Computed values

Formula; Space group; Case; Theory; Remark; Result; measured
trigonal PtNa2C6N6; No. 162; (0001) biaxial strain, ε = +1.5%; hybrid DFT (HSE06); -; electron effective mass 3.38 m0; -
MnNi5Fe2; I4/mmm; -; DFT (r2SCAN); -; theoretical bandgap energy 0.00 eV; -
trigonal YGeTeO6; No. 149; -; MACE-MPA-0 (machine-learned potential); -; average volume per atom 13.0 Å^3/atom; -
BaCa2Cu2In2; R-3m; -; MACE-MPA-0 (machine-learned potential); doubtful: it relaxed to a cell whose proportions differ from the given one's by over 8%; "arithmetic mean of the Voigt and Reuss shear moduli 16.78 GPa; VRH Young's modulus 42.80 GPa; c11 57.84 GPa; c12 24.39 GPa; c13 20.15 GPa; c33 44.14 GPa"; -
rhombohedral intermetallic Ti3V3MoCo; No. 146; -; MACE-MPA-0 (machine-learned potential); -; total energy with respect to the R-3-ordered phase 26.66 meV per atom; -
monoclinic nickel silver bromide (NiAgBr6); No. 12; -; PBEsol+DMFT; -; theoretical bandgap energy 0.00 eV; -
triclinic Mo2O2ICl7; No. 1; (100) biaxial strain, ε = -1.5%; hybrid DFT (HSE06); -; theoretical minimum direct band gap 1.220 eV; -
trigonal potassium gallium bismuth hydride (KGaBiH); No. 156; -; DFT (r2SCAN); -; heat of formation -0.34 eV atom⁻¹; -
trigonal intermetallic NiAgPd2In2; No. 156; -; DFT-PBEsol; -; average volume per atom 15.9 Å^3/atom; -
AgCu4NiSn2; Pm; -; SevenNet-0 (machine-learned potential); -; "arithmetic mean of the Voigt and Reuss shear moduli 22.95 GPa; VRH Young's modulus 64.65 GPa; ν_VRH 0.408; aggregate compressional wave velocity VP 4.026 km/s; transverse elastic wave velocity in the polycrystal 1.584 km/s; θD from elastic constants 217.0 K"; -
tetragonal cesium tantalum selenide (Cs3TaSe4); No. 121; -; DFT-PBEsol; -; electron effective mass 0.87 m0; -
cubic mercury tin sulfide (Hg3SnS4); No. 221; -; DFT (LDA); -; "density of electronic states g(E) within roughly 0.2 eV on either side of the Fermi level 0.170 states/eV per atom; arithmetic mean of the Voigt and Reuss shear moduli 33.39 GPa; VRH Young's modulus 89.87 GPa; c11 175.3 GPa; c12 57.93 GPa; c44 22.46 GPa"; -
Sn3Te4; R-3m; +1.5% biaxial strain in the (0001) plane, other dimensions held; r²SCAN+rVV10; -; "density of electronic states g(E) within roughly 0.2 eV on either side of the Fermi level 0.203 states/eV per atom; strain energy 4.324 meV per atom; average of the two in-plane principal stresses (tension taken as positive) 1.385 GPa"; -
cubic strontium nickel oxide (Sr3NiO4); No. 221; with the lattice vectors of Sr3PbO4; hybrid DFT (HSE06); -; "mean nearest-neighbour distance 2.582 Å; mean distance d_avg of the 6 nearest atoms from the Ni site 2.582 Å"; -
CoAlGe; Pnma; -; optPBE-vdW; -; theoretical bandgap energy 0.00 eV; -
GeSe2; I-42d; -; MVS; -; theoretical minimum direct band gap 2.811 eV; GeSe2 (P21/c): band gap = 2.5 eV (crystalline)
hexagonal intermetallic CoAl3; No. 194; [0001] axis strained uniaxially by +2.25%; hybrid DFT (HSE06); -; theoretical bandgap energy 0.00 eV; -
MgCdHfO4; Imma; -; MACE-MPA-0 (machine-learned potential); -; lowest Γ-point phonon frequency excluding acoustic modes (imaginary reported as negative) 79.27 cm^-1; -
hexagonal potassium lutetium oxide (KLuO2); No. 194; at p = 20 GPa; rSCAN; -; theoretical bandgap energy 4.17 eV; -
ε-molybdenum trioxide; -; under +4.5% shear between [100] and [010]; vdW-DF-C09; doubtful; electron effective mass 0.95 m0; -
monoclinic Ga3BN3P; No. 8; at p = 9 GPa; DFT (r2SCAN); -; average volume per atom 11.3 Å^3/atom; -
trigonal intermetallic Nb10Sn7; No. 162; with the lattice vectors of Nb10Pb7; DFT-PBEsol; -; B0 92 GPa; -
C3IN; P21/m; at 3 GPa; DD-r²SCANH; -; theoretical bandgap energy 4.27 eV; -
tetragonal tantalum iridium phosphide (Ta4Ir5P5); No. 82; at p = 4 GPa; GLLB-SC; -; theoretical minimum direct band gap 1.616 eV; -